Calculated properties

HSE06 run on an N vacancy with added H near the interface of SiO2 on the polar faces of GaN, 1.3 Å into the GaN from interface 1, the Ga face, (0001), of GaN against SiO2 (remark: one site in one model; the passivant doesn't stay bonded at the defect; this method missed its lab check) finished: Fermi contact coupling of 69Ga at the atom carrying the most spin, charge state -1 = 3025.7 MHz
G0W0@ωB97X-D3(BJ)//ωB97X-D3(BJ) run on gaseous V(NMe2)2, name: bis(dimethylamido)vanadium (remark: not checked against measurements) finished: ionisation energy of occupied level 1, counted from the highest, degenerate levels grouped = 6.7 eV, ionisation energy of occupied level 2, counted from the highest, degenerate levels grouped = 7.1 eV, ionisation energy of occupied level 3, counted from the highest, degenerate levels grouped = 7.1 eV, ionisation energy of occupied level 4, counted from the highest, degenerate levels grouped = 7.8 eV, ionisation energy of occupied level 5, counted from the highest, degenerate levels grouped = 7.9 eV, ionisation energy of occupied level 6, counted from the highest, degenerate levels grouped = 8.2 eV
PBEsol ΔSCF on r²SCAN+rVV10 geometries run on bare W(110) surface, Cl atom (in BCl2; bonded to B, and to W of the surface) of the adsorbed product of the step BCl3 → BCl2* + Cl*, adsorbed at a surface density of 0.88 × 10¹⁴ per cm² (remark: not checked against measurements; the product may have lower forms) finished: Cl 2p3/2 binding energy shift relative to Cl bonded to B in gas-phase BCl₃ (work function of the adsorbate-free surface added) = -2.69 eV
r2SCAN run on amorphous indium gallium oxide with an atomic In:Ga ratio of 1:1, In atom (with a share of the trapped electrons; neighbours O at 2.13, 2.19 and 2.28 Å; nearest metal Ga at 3.42 Å; 2.4 Å from the defect) at interstitial H (charge -1; as a hydroxyl; nearest metals In at 2.4 Å, Ga at 2.4 Å, Ga at 2.5 Å, Ga at 2.8 Å and Ga at 3.1 Å) (remark: a learned potential made the glass; it may ionize in a larger cell; metals trap two of the electrons, and in HSE06 such forms are almost never as stable as charge +1) finished: increase in s-electron count within the atomic sphere relative to the same atom without the defect = 0.29
r2SCAN run on monoclinic HfO₂ (P2₁/c), (Mg(Hf) + V(O)) complex, O sublattice position coordinated by 3 Hf atoms, mean separation 2.08 Å, total spin magnetization 1 μB (charge state -1), 0 μB (charge state -2), metastable state of the -2 defect (remark: such values missed their lab check) finished: structural relaxation energy of the q = -1 state from the atomic positions of the q = -2 state = 0.96 eV, Huang–Rhys factor in charge state -1, starting from the geometry of charge state -2 = 28, effective phonon energy at charge -1, -1/-2 configuration coordinate = 27 meV, structural relaxation energy of the q = -2 state from the atomic positions of the q = -1 state = 0.82 eV, Huang–Rhys factor in charge state -2, starting from the geometry of charge state -1 = 24, effective phonon energy at charge -2, -1/-2 configuration coordinate = 25 meV
r2SCAN run on TiC (Fm-3m), dissolved Bi, rich limits set by the pure elements or spontaneous vacancies, ignoring other compounds (remark: this method missed its lab check; this route is in doubt) finished: equilibrium activation energy for diffusion by the Ti vacancy mechanism, relative to its most stable site (Ti-rich limit) = 8.46 eV, Q (V_Ti mechanism, equilibrium, C-rich, from the most stable site) = 6.76 eV
r²SCAN+rVV10 with HSE06 band edges run on Ge₄Se₃S (P1̄), point defect Pt(Ge), chemically ordered alloy, 2i position bonded to 1 sulfur and 2 selenium atoms at 2.53 Å on average, referenced to the pure elemental phases (remark: not checked against measurements) finished: formation energy with the Fermi level at midgap = 0.76 eV, thermodynamically stable charge state at EF = E_VBM + Eg/2 = -2 e
ωB97M-V/SMD//B3LYP-D4 with 12 explicit outer waters run on reaction [WO₃(OH)]⁻(aq) + C₂H₅NO₂(aq) ⇌ [WO₂(C₂H₄NO₂)(OH)₂]⁻(aq), ligand, in any protonation state: acetohydroxamate (remark: not checked against measurements, and ωB97M-V/SMD's mean absolute error on binding constants is 2.5 log units) finished: common logarithm of the reaction equilibrium constant at 25 °C = 5.4, ΔG°_rxn(25 °C) = -31.0 kJ mol⁻¹